At the r2SCAN level, NiB [Cmcm] shows a density of 7.31 g/cm³, an energy above competing phases of 2 meV/atom, a cohesive energy of 5.67 eV/atom and a states at Fermi level of 0.26 per eV per atom. In experiments on it, the density is 7.13 g/cm³ (CrB type). According to r2SCAN, PPtSr [P213] has a net magnetic moment of 0.0 μB per atom. According to an optimally tuned hybrid (PBE-based, with a spin-orbit correction), BaSrCu4O4 [I-4m2] has a calculated excess of the least direct gap over the band gap, by the optimally tuned hybrid of 0.07 eV. According to r2SCAN, EuP2Sn2 [P-3m1] (remark: the magnetic order is undecided) has a net magnetic moment of 0.0 μB per atom. According to r2SCAN+D4, Al2I2Sb2Zn [P-4m2] has a formation energy of -0.3 eV per atom. According to HSE06, TlTcO4 [I41/a] has a calculated least direct gap of 3.24 eV. At the r2SCAN+D4 level, HgCl2 [C2/m] shows a formation energy of -0.8 eV per atom. In the lab, HgCl2 (Pnma) shows a formation enthalpy of -224.3 kJ/mol (298.15 K). According to HSE06 multiphonon capture (equal parabolas, linear coupling) plus radiative capture, the Sr dopant in Ga30In6N36 has a log10 of the hole capture coefficient of -6.53 cm³/s. At the r2SCAN level, Ti4Ni2Cu2Hg3 [I4/mmm] (remark: the magnetic order is undecided) shows a largest atomic moment of 0.65 μB, a magnetisation of 0.00 T, a size of the spin polarisation at Fermi level of 0.0 % and a lead of parallel spins over the best other order of -2 meV per magnetic atom. According to r2SCAN+rVV10, Pd3Se4Th [P42/mmc] has a volume of 21 Å³ per atom. At the HSE06 level, AlNaS2 [R-3m] shows a calculated band gap of 3.6 eV. According to PBE, CsSc5AlTe2 [P4/mmm] has a density of 4.03 g/cm³, an energy above competing phases of 62 meV/atom, a cohesive energy of 3.93 eV/atom and a states at Fermi level of 1.01 per eV per atom. According to band alignment in G0W0 (on r2SCAN's bands), the (111) BiLuO4 surface [P4/nbm] has an ionisation energy by G0W0 at the most stable face of 8.06 eV and an electron affinity by G0W0 of 5.96 eV. At the r2SCAN+rVV10 level, the (331) surface of InN [F-43m] shows a surface energy of 2.0 J/m². At the r2SCAN level, IrO4Ta [P21212] shows a density of 10.98 g/cm³ and a cohesive energy of 6.46 eV/atom. At the r2SCAN level, AsPRh6Si [I4mm] shows a net magnetic moment of 0.0 μB per atom. According to r2SCAN, LiSrF3 [Pm-3m] has a volume of 11 Å³ per atom. According to r2SCAN, N2SnSr [I-42d] has a net magnetic moment of 0.0 μB per atom. At the r2SCAN level, CsScO2 [P21/c] shows a density of 4.02 g/cm³, an energy above competing phases of 71 meV/atom and a cohesive energy of 5.44 eV/atom. According to r2SCAN, LaCuSb2 [P4/nmm] has a density of 7.35 g/cm³, a cohesive energy of 4.05 eV/atom and a states at Fermi level of 0.31 per eV per atom. At the r2SCAN+rVV10 level, the (311) NiReZr2 surface [Fm-3m] shows a work function of 3.5 eV. At the HSE06 with spin-orbit coupling level, I2S2Ta [C2/m] shows a calculated band gap of 2.1 eV. At the PBE level, BaSi2 [P6/mmm] shows a density of 4.24 g/cm³, a cohesive energy of 4.01 eV/atom and a states at Fermi level of 0.67 per eV per atom. Experiment gives BaSi2 (orthorhombic BaSi2 type, Pnma) a density of 3.68 g/cm³. At the VASP (PBEsol with hybrid band edges) level, a crystal of GaSb with zinc doping of 10^20.2 per cm³, thermally annealed at 350 °C following 700 °C growth at anion share 0.6 under hydrogen at 10^−3 bar (remark: in holes, at the solubility limit) shows a log10 of the doping limit per cm³ of 20.36.